Formula & Symmetry & Case & Method & Remark & Result & observed \\
\hline
Al₂PAs(112̄0) & R3m, rhombohedral & slab thickness = 9.9 Å & r²SCAN & doubtful: it includes the strain energy of another functional's geometry & surface energy 0.9 J/m2 & - \\
CdSnSb2 & P3m1 & (11-20) surface, 6.9 Å film & PBEsol & - & density of states within about 0.2 eV of the Fermi level 0.672 states/eV per atom & - \\
B1 barium telluride(110) & - & slab thickness = 12.5 Å & revPBE+D3(BJ) & - & electron affinity 2.4 eV & BaTe (cubic, Fm-3m): electron affinity 1.43 eV (298 K) \\
Au₄NI(100) & I4̄m2, tetragonal & slab thickness = 3.6 Å & r²SCAN & - & electron affinity 4.3 eV & - \\
Ni & Fm-3m & (001) surface, 10.4 Å film & revPBE & doubtful & magnetic moment 0.7 μB/atom & - \\
In₃Al₂AsP₄ & Cm, monoclinic & - & GFN1-xTB (tight binding) & - & bulk modulus 66 GPa & - \\
Al4B4N4SbAs3 & P-6m2 & - & PBE+D3(BJ) & doubtful & hole mass (harmonic mean over directions) 0.189 m_e & - \\
VSe2 & - & As substituting for Se in a sheet, 12.5% As & PW91 & - & density of states within about 0.4 eV of the Fermi level 0.566 states/eV per atom; spin polarisation near the Fermi level 41.79 %; net spin moment of the cell 3.478 μB; largest spin moment on one atom 1.182 μB & - \\
AgCu₂Al₃ & P2/m, monoclinic & neutral Al vacancy (next to 4 Ag, 6 Al and 2 Cu), 36-atom supercell & WC & - & density of states within about 0.4 eV of the Fermi level 0.315 states/eV per atom & - \\
MgZnSe2 & P63mc & - & PET-OMAD-S (machine-learned potential) & - & elastic constant C44 14.68 GPa & - \\
FeCoNi₂(110) & Pmmm, orthorhombic & slab thickness = 4.0 Å & PBEsol & - & work function 5.1 eV & - \\
Ga₂TeSe & - & nanosheet & MACE-MPA-0 (machine-learned potential) & - & formation energy -0.5 eV/atom & - \\